DFT results

La2Pt3GaSi4 [#21], Lu_La, 1 in 6 by WC => DOS within ~0.4 eV of EF 0.327 states/eV per atom
Ba8Bi5Se [I-4] by DFT (PBEsol) => DOS within ~0.4 eV of EF 0.650 states/eV per atom
MnCo2Al [#123], V_Al[0], 32-atom cell by HSEsol => DOS within ~0.4 eV of EF 0.411 states/eV per atom, spin polarization near EF -27.61 %, total spin moment per cell 48.8 μ_B, maximum spin magnetic moment on a single atom 3.639 μ_B
CaInB2O6 [#148], Ga_In, 1 in 4 by DFT (r2SCAN) => DOS within ~0.4 eV of EF 0.463 states/eV per atom
Hf3Rh2In3 [#157], Hf_Rh[0], 48-atom cell by DFT (r2SCAN) => DOS within ~0.4 eV of EF 0.494 states/eV per atom
MgAg14Al [#38] by DFT (r2SCAN) (remark: doubtful) => DOS within ~0.4 eV of EF 0.294 states/eV per atom
In2HgTe2 [#2], Te_i[0], 30-atom cell by DFT (r2SCAN) (remark: doubtful: a label or description may not fit the structure that was computed) => DOS within ~0.4 eV of EF 0.319 states/eV per atom
Cu6InO8Cl [#225], H_i[0], 32-atom cell by DFT (PBEsol) => DOS within ~0.4 eV of EF 0.449 states/eV per atom
PtSnTe [#29] by DFT (LDA) => DOS within ~0.4 eV of EF 0.164 states/eV per atom
Pt2Ge [P31m], Cd substituting for Pt (10-fold site), 1 in 18 by DFT (PBEsol) => DOS within ~0.4 eV of EF 0.178 states/eV per atom
Sr3Ta2TiO9 [P-3m1], neutral Ta vacancy, 30-atom cell by DFT (r2SCAN) => DOS within ~0.4 eV of EF 0.404 states/eV per atom
Au4Ag4Sn [I4/mmm] by WC => DOS within ~0.4 eV of EF 0.278 states/eV per atom